Relaxed structures from a DFT study of a Si dangling bond (backed by two C and one O) near the interface of SiO2 on 3C-SiC(001)

They can include metastable forms and reference structures, such as a clean host or a free molecule. Learned potentials proposed many of the starting structures, and made any amorphous part.

A reaction's end (C78H5O74Si115, net moment 1 μB), relaxed in HSE06:
272
Lattice="11.1075 0 0 0 11.1075 0 -0.1106 0.0159 25.7535" pbc="T T T"
O 3.446 0.262 0.016
O 10.17 1.25 0.008
O 9.467 7.99 0.038
O 4.945 9.191 0.039
O 0.636 10.053 0.019
Si 0.573 4.373 0.509
Si 3.507 5.708 0.503
Si 7.904 4.884 0.576
Si 5.78 7.925 0.617
Si 8.614 9.249 0.616
Si 2.716 1.554 0.679
Si 10.99 0.103 0.838
Si 6.667 0.999 0.771
Si 9.387 2.435 0.836
Si 5.161 3.356 0.842
Si 1.486 8.864 0.774
Si 10.235 6.848 0.851
Si 4.195 10.287 0.917
C 2.072 5.059 1.571
C 4.611 6.835 1.618
C 6.477 4.295 1.743
C 7.204 8.565 1.683
C 1.271 0.936 1.775
C 3.824 2.52 1.832
C 10.648 3.424 1.779
C 8.926 5.931 1.783
C 0.405 7.755 1.824
C 9.71 10.258 1.795
C 5.505 0.042 1.892
C 8.045 1.677 1.861
C 2.872 9.442 1.879
Si 2.921 3.836 2.802
Si 5.533 5.582 2.771
Si 1.272 6.396 2.785
Si 8.036 7.247 2.808
Si 3.759 8.09 2.821
Si 8.881 0.404 2.912
Si 0.418 2.188 2.871
Si 7.252 3.011 2.905
Si 9.791 4.688 2.884
Si 10.601 8.995 2.9
Si 6.381 9.831 2.867
Si 2.07 10.74 2.93
Si 4.657 1.295 2.961
C 10.215 1.295 3.937
C 4.228 4.718 3.872
C 11.088 5.563 3.917
C 6.768 6.427 3.915
C 2.519 7.232 3.92
C 9.318 8.105 3.931
C 5.068 8.954 3.911
C 3.361 0.449 4.01
C 5.949 2.17 3.987
C 1.676 3.024 3.962
C 8.52 3.855 3.983
C 0.779 9.86 3.971
C 7.629 10.661 3.994
Si 11.049 0.025 5.049
Si 9.367 2.568 5.045
Si 5.072 3.453 5.021
Si 0.816 4.294 5.034
Si 7.639 5.149 5.022
Si 3.378 5.976 5.005
Si 10.207 6.837 5.007
Si 5.921 7.693 5.017
Si 1.656 8.541 5.008
Si 8.486 9.383 5.047
Si 4.222 10.242 5.032
Si 6.787 0.859 5.054
Si 2.513 1.74 5.061
C 1.227 0.878 6.132
C 8.079 1.711 6.118
C 3.8 2.591 6.126
C 10.643 3.433 6.128
C 6.355 4.3 6.105
C 2.098 5.14 6.112
C 8.926 5.993 6.111
C 4.641 6.842 6.102
C 0.376 7.694 6.095
C 7.202 8.536 6.125
C 2.932 9.396 6.108
C 9.774 10.253 6.114
C 5.499 11.105 6.125
Si 8.927 0.425 7.196
Si 4.649 1.291 7.203
Si 0.38 2.151 7.221
Si 7.216 3.004 7.18
Si 2.941 3.864 7.208
Si 9.777 4.713 7.206
Si 5.495 5.571 7.19
Si 1.234 6.421 7.191
Si 8.07 7.268 7.21
Si 3.784 8.12 7.196
Si 10.637 8.977 7.189
Si 6.359 9.824 7.21
Si 2.079 10.689 7.201
C 3.356 0.44 8.292
C 10.201 1.274 8.286
C 5.947 2.148 8.266
C 1.662 3.014 8.304
C 8.491 3.844 8.28
C 4.218 4.722 8.28
C 11.066 5.573 8.291
C 6.772 6.409 8.28
C 2.495 7.283 8.282
C 9.369 8.13 8.285
C 5.063 8.974 8.289
C 0.795 9.833 8.285
C 7.66 10.677 8.281
Si 6.815 0.863 9.343
Si 5.089 3.434 9.343
Si 2.51 1.731 9.385
Si 9.345 2.549 9.36
Si 0.806 4.296 9.388
Si 7.619 5.123 9.355
Si 3.346 6.003 9.359
Si 10.222 6.86 9.381
Si 5.919 7.687 9.367
Si 1.64 8.562 9.382
Si 8.527 9.409 9.379
Si 4.207 10.258 9.373
Si 11.043 11.1 9.384
C 5.529 0.021 10.39
C 3.824 2.606 10.435
C 10.619 3.403 10.439
C 8.914 5.982 10.396
C 4.609 6.841 10.445
C 7.244 8.532 10.412
C 1.198 0.862 10.454
C 8.095 1.684 10.467
C 6.348 4.255 10.46
C 2.076 5.185 10.477
C 0.38 7.736 10.512
C 2.901 9.409 10.474
C 9.791 10.256 10.529
Si 6.385 9.832 11.433
Si 4.698 1.302 11.473
Si 0.354 2.129 11.546
Si 7.231 2.949 11.533
Si 2.973 3.911 11.515
Si 9.724 4.689 11.457
Si 5.461 5.56 11.519
Si 8.087 7.24 11.496
Si 2.056 10.722 11.548
Si 8.937 0.429 11.632
Si 1.222 6.467 11.615
Si 3.753 8.11 11.556
Si 10.643 8.989 11.668
C 3.402 0.485 12.497
C 1.713 2.992 12.515
C 10.968 5.537 12.526
C 6.775 6.407 12.512
C 5.101 9.008 12.458
C 5.99 2.083 12.649
C 8.471 3.847 12.586
C 7.626 10.612 12.607
C 4.2 4.746 12.685
C 9.352 8.037 12.707
C 10.181 1.336 12.808
C 2.489 7.3 12.816
C 0.79 9.927 12.788
Si 0.756 4.218 13.433
Si 5.96 7.746 13.495
Si 4.25 10.284 13.477
Si 2.679 1.809 13.594
Si 5.105 3.42 13.624
Si 7.496 5.08 13.589
Si 6.631 0.623 13.703
Si 9.957 6.554 13.726
Si 8.346 9.263 13.722
Si 9.43 2.808 13.806
Si 1.86 8.786 13.826
Si 0.185 0.262 13.933
Si 3.522 6.052 13.985
O 1.803 5.121 14.313
O 4.818 7.03 14.306
O 1.571 0.986 14.429
O 3.91 2.575 14.397
O 10.77 3.537 14.384
O 6.302 4.266 14.396
O 8.655 5.845 14.434
O 7.078 8.483 14.423
O 3.175 9.547 14.399
O 5.334 11.026 14.388
H 1.198 5.761 14.758
H 9.191 9.768 14.796
O 7.513 0.668 15.049
O 10.92 6.601 15.051
O 8.595 2.825 15.215
H 1.884 2.996 15.283
O 1.127 8.663 15.27
O 10.646 0.119 15.438
O 3.54 5.758 15.649
Si 7.899 1.726 16.187
Si 0.452 7.561 16.196
Si 10.561 0.805 16.914
O 6.59 2.131 17.03
O 0.231 2.224 16.982
Si 2.74 5.644 17.02
H 5.874 9.541 16.971
O 2.076 4.174 17.099
O 1.512 6.717 17.053
O 10.419 8.161 17.112
O 8.993 1.113 17.184
Si 1.16 3.145 17.923
O 5.928 9.546 17.927
O 5.631 4.283 18.02
O -0.047 10.944 18.104
O 6.102 6.9 18.249
O 3.664 5.937 18.313
Si 6.063 2.781 18.417
O 8.246 8.34 18.416
O 2.147 2.09 18.641
Si 9.761 7.88 18.559
Si 5.205 5.662 18.737
Si 6.668 8.342 18.703
O 0.263 4.049 18.921
O 9.828 6.29 18.868
O 4.791 1.997 19.095
O 7.341 2.837 19.406
O 10.559 8.838 19.611
Si 10.614 10.473 19.591
Si 3.306 2.167 19.753
Si 10.503 5.117 19.76
O 9.109 10.97 19.877
O 5.469 5.487 20.317
O 6.463 8.584 20.291
O 3.208 3.634 20.395
O 9.374 4.224 20.494
O 0.456 0.059 20.701
Si 8.138 3.212 20.762
O 0.33 5.966 20.77
O 6.679 0.028 20.904
O 2.86 1.156 20.939
O 2.046 8.226 20.888
O 4.319 9.737 21.148
Si 8.268 0.274 21.183
Si 5.922 9.737 21.286
O 8.59 1.832 21.477
O 2.849 5.889 21.461
Si 1.515 6.788 21.465
Si 1.586 0.543 21.756
O 7.13 3.948 21.76
Si 3.192 4.371 21.821
Si 5.917 4.989 21.781
Si 3.016 9.123 21.868
O 8.728 10.407 22.417
O 4.655 4.262 22.476
O 2.146 10.333 22.485
O 6.369 6.248 22.637
O 2.094 3.822 22.839
O 6.352 9.482 22.834
O 0.997 1.544 22.91
O 1.123 7.025 23.028
O 3.465 8.167 23.095
O 8.238 7.822 23.355
Si 7.886 9.408 23.383
Si 1.442 2.792 23.871
Si 7.156 6.749 23.926
Si 2.381 7.368 23.99
O 2.971 6.088 24.73
O 0.387 3.574 24.826
O 7.748 5.595 24.863
O 6.094 7.368 24.947
O 8.101 9.888 24.913
O 2.456 2.372 25.044
O 1.988 8.239 25.236
H 7.043 0.229 25.429
O 5.769 2.219 25.733
O 8.508 3.556 25.725
O 4.338 4.505 25.739
O 10.884 5.765 25.713
